Computed values

clean Si(001)-(2×1) surface, εxx = εyy = −1.5%, neutral Bi atom on Si's site, periodic surface cell, 2.29 nm²
functional: r²SCAN+rVV10
remark: this method missed its lab check; may include the trapping of the dopant's carrier; the reference's carrier lies at the surface, so it depends on that one's depth
segregation energy from the ninth atomic layer to the sixth atomic layer (negative if favourable): -0.14 eV

H-covered Si(001)-2×1, neutral Al atom on Si's site, 2.36 nm² cell
functional: rev-vdW-DF2//r²SCAN+rVV10
remark: r2SCAN+rVV10 missed its lab check; a state is metallic, and so sensitive to the k-mesh
segregation energy from the ninth atomic layer to the sixth atomic layer (negative if favourable): -0.01 eV
segregation energy from the ninth atomic layer to the top atomic layer, with that site's H gone to the gas as ½ H2 (negative if favourable): -0.22 eV